DFT results

Formula  Space group  Functional  Remark  Result
Hf$_{3}$VCo$_{2}$Ge$_{3}$  Amm2, orthorhombic  rSCAN  doubtful: it includes the strain energy of another functional's geometry  ΔE$_{f}$ -0.59 eV per atom
GdNbO4  C2/c  mBEEF  -  net magnetization 1.17 μ_B/atom
Mg$_{2}$TiVIr$_{2}$Zn$_{2}$  P-4m2, tetragonal  r²SCAN  -  bulk modulus B 155 GPa
Mg$_{2}$PbF$_{6}$  P-31m, trigonal  GGA-PBEsol  -  c$_{33}$ 85.74 GPa; c$_{44}$ 39.23 GPa; Hill-averaged Poisson ratio 0.317; polycrystalline longitudinal sound velocity 4.779 km s⁻¹; polycrystalline transverse sound velocity 2.474 km s⁻¹; elastic Debye temperature θ$_{D}$ 342.7 K